Y2SnTe (I4_1/amd); r2SCAN+rVV10; Y-4d N(EF) per eV per Y atom 0.17; Sn-5s N(EF) per eV per Sn atom 0.001; Sn-5p N(EF) per eV per Sn atom 0.17; Te-5s N(EF) per eV per Te atom 0.001; Te-5p N(EF) per eV per Te atom 0.047
Ti2VO4 (Fdd2); r2SCAN+U; ratio of bulk modulus to shear modulus 2.05; longitudinal wave velocity 7.85 km s⁻¹; shear wave velocity 4.27 km s⁻¹; average sound velocity 4.76 km s⁻¹; Debye temperature 645 K; minimum lattice thermal conductivity κ_min 1.9 W/m-K
Rb2WO4 (C2/m); GW (G0W0 from r2SCAN); computed minimum direct band gap 7.47 eV; Z(VBM) 0.78; quasiparticle weight at the conduction band minimum 0.87; computed Eg (with SOC) 7.31 eV; computed min. direct gap (incl. SOC) 7.47 eV
Pb2Pa2Se7 (Imm2); r2SCAN+rVV10; mean Bader atomic volume of lead 24.8 Å^3; mean Bader atomic volume of protactinium 19.8 Å^3; mean Bader atomic volume of selenium 27.8 Å^3